zinc-blende GaP in F-43m, Mg on Ga's site next to O on P's site, charge -1, spin 1/2, about Cs symmetry, nucleus: P with 4 Ga at 2.36 to 2.38 Å, 2.38 Å from the atom with the most spin / HSE06 (remark: the isotropic part lacks core polarization) / A_iso(³¹P) 58.8 MHz / anisotropic part of the ³¹P hyperfine tensor, (A∥ − a_iso)/2 11.0 MHz
zinc-blende InP in F-43m, N on P's site next to a vacancy of P, charge 0, spin 1/2, about C1 symmetry, nucleus: P with 4 In at 2.54 to 2.64 Å, 2.64 Å from the atom with the most spin, mean of 2 alike / PBEsol on HSE06 geometries (remark: this charge is never the stable one; the isotropic part lacks core polarization; in a test radical the isotropic part was over 25% off the all-electron value) / A_iso(³¹P) 162 MHz / anisotropic part of the ³¹P hyperfine tensor, (A∥ − a_iso)/2 18.3 MHz